crystal  space group  case  theory  result
NiBaGe  Pnma, no. 62  Si on the Ge site (Si_{Ge}), 1 out of 8  vdW-DF2  density of states within about 0.4 eV of the Fermi level 0.625 states/eV per atom
Cr2Sr3O8  R-3m, no. 166  neutral interstitial N (N_{i}), 26-atom host supercell  PBEsol  density of states within about 0.4 eV of the Fermi level 0.320 states/eV per atom; spin polarisation near the Fermi level 43.86 %; net spin moment of the cell 1 μB
NbHf4TiC6  P3m1, no. 156  Zr on the Hf site (Zr_{Hf}) (site 1 of 4), 1 out of 16  MVS  density of states within about 0.4 eV of the Fermi level 0.176 states/eV per atom
HfIn2  P4/mmm  -  HSE06  density of states within about 0.4 eV of the Fermi level 0.572 states/eV per atom
Ba2ZnGa3Al4  P-4m2  -  r2SCAN  density of states within about 0.4 eV of the Fermi level 0.271 states/eV per atom
SnPt6Ti  P4/mmm, no. 123  In on the Sn site (In_{Sn}), 1 out of 4  r²SCAN+SOC  density of states within about 0.4 eV of the Fermi level 0.387 states/eV per atom
CuFe2Sc5  Fmmm, no. 69  Li on the Cu site (Li_{Cu}), 1 out of 4  PBEsol  density of states within about 0.4 eV of the Fermi level 1.142 states/eV per atom
TiHf2SiGe  Pmc21, no. 26  -  HSE06  density of states within about 0.4 eV of the Fermi level 0.558 states/eV per atom; energy of mixing from Hf2TiSi2 and Hf2TiGe2 in the P4/mbm structure 1.110 meV/atom
LuPtAl  Pnma  -  r2SCAN  density of states within about 0.4 eV of the Fermi level 0.425 states/eV per atom
ZnCuRhY3Mg3  P3, no. 143  neutral Rh-on-Mg antisite (Rh_{Mg}), 27-atom host supercell  PBEsol  density of states within about 0.4 eV of the Fermi level 0.743 states/eV per atom
NiSrSi2  R-3m, no. 166  In on the Si site (In_{Si}), 1 out of 16  vdW-DF2  density of states within about 0.4 eV of the Fermi level 0.389 states/eV per atom
NiRuSi  P3m1, no. 156  Pt on the Ru site (Pt_{Ru}) (next to 5 Ni, 3 Ru and 6 Si), Pt doping level: 25%  AM05  density of states within about 0.4 eV of the Fermi level 0.571 states/eV per atom
Zr4ZnC2Bi  P-6m2, no. 187  neutral Zr-on-Bi antisite (Zr_{Bi}), 32-atom host supercell  HSEsol  density of states within about 0.4 eV of the Fermi level 0.511 states/eV per atom
ScNb2Al  P4/mmm  Zr substituting for Sc, 1 in 8  rVV10  density of states within about 0.4 eV of the Fermi level 0.895 states/eV per atom
1T-PtSe2  -  neutral Pt self-interstitial (Pt_{i}), 27-atom host supercell  vdW-DF-C09  density of states within about 0.4 eV of the Fermi level 0.346 states/eV per atom
In3Ti2Hf3  P63/mcm, no. 193  Mg on the In site (Mg_{In}), Mg doping level: 16.7%  HSE12  density of states within about 0.4 eV of the Fermi level 0.734 states/eV per atom
IrFe3Sc2  R-3m, no. 166  -  MVS  density of states within about 0.4 eV of the Fermi level 0.439 states/eV per atom; spin polarisation near the Fermi level -19.75 %; largest spin moment on one atom 2.785 μB
Ir2LaB2N  I4/mmm, no. 139  S on the N site (S_{N}), 1 out of 5  r2SCAN  density of states within about 0.4 eV of the Fermi level 0.154 states/eV per atom
BiZrHf  Pnma, no. 62  -  HSE06  density of states within about 0.4 eV of the Fermi level 0.556 states/eV per atom
alpha-Cr  -  substitutional Y (Y_{Cr}), 1 out of 32  r2SCAN  density of states within about 0.4 eV of the Fermi level 0.670 states/eV per atom
Pd9WMg2  P4/mmm, no. 123  Zn on the Mg site (Zn_{Mg}), 1 out of 8  PBEsol  density of states within about 0.4 eV of the Fermi level 0.678 states/eV per atom
Al4Pd2LaSi  P4/nmm, no. 129  Sn on the Si site (Sn_{Si}), 1 out of 4  OFR2  density of states within about 0.4 eV of the Fermi level 0.359 states/eV per atom
Mg4La3Sc  P4/mmm  -  AM05  density of states within about 0.4 eV of the Fermi level 1.078 states/eV per atom
Zr2Zn3  P4/mbm  neutral Zr interstitial, 30-atom cell  WC  density of states within about 0.4 eV of the Fermi level 0.672 states/eV per atom